Computed values

Compound, Case, Theory, Remark, Result
single N adatom on a freestanding 1T-HfS₂ monolayer, -, r2SCAN+rVV10 + spin-orbit coupling, the same atoms are lower as another defect; such values missed their lab check, (0/+) defect level above the top of the valence band 0.21 eV; donor ionization energy (0/+) 1.36 eV; (+1/0) charge transition level relative to the vacuum level -6.44 eV; acceptor ionization energy (-/0) 1.15 eV; (-/0) defect level below the bottom of the conduction band 0.41 eV; (0/-1) charge transition level relative to the vacuum level -5.49 eV
clean tungsten (110) surface, "reaction Hf(MeCp)2Me(OMe) → C14H19HfO* + H* (by C-H scission; Hf(MeCp)2Me(OMe) = methoxo(methyl)bis(methylcyclopentadienyl)hafnium), 1.13 nm² slab cell, gas phase at 10 Pa", transition-state theory on optB88-vdW//r2SCAN+rVV10, r2SCAN+rVV10 missed its lab check on sticking probabilities; crowded by its periodic images; the adsorbed molecule has a nearly broken bond; with estimated vibrations, "log₁₀ of the net reaction rate per surface site (s⁻¹) at 150 °C, side reactions ignored 4.1; log₁₀ of the net reaction rate per surface site (s⁻¹) at 250 °C, side reactions ignored 4.1; log₁₀ of the net reaction rate per surface site (s⁻¹) at 350 °C, side reactions ignored 4.0; log₁₀ of the net reaction rate per surface site (s⁻¹) at 450 °C, side reactions ignored 4.0"